## amorphous InGaZnO4 cooled from the melt at 3 K/ps, O atom (neighbours Ga at 1.87 Å (which has 4 O), Zn at 2.09 Å (4 O), In at 2.15 Å (5 O), In at 2.27 Å (6 O); 2.25 Å from the defect) at an O vacancy (charge +2; the missing O was bonded to 2 In, 1 Ga and 1 Zn; nearest metals In at 2.0 Å, Zn at 2.1 Å, Ga at 2.3 Å, In at 2.8 Å and In at 2.8 Å), 1 eV broadening, energies calibrated against the measured ZnO peak
r2SCAN with a full core hole results
remark: such values missed their lab check; a learned potential made the glass; includes a lasting rearrangement of the glass
onset of the O K-edge absorption (where the cross-section reaches 0.25 Mb): 532.14 eV
centroid of the O K-edge absorption (over 528 to 548 eV): 538.44 eV
peak energy of the O K-edge absorption (1st of 2 peaks): 534.9 eV
peak energy of the O K-edge absorption (2nd of 2 peaks): 538.5 eV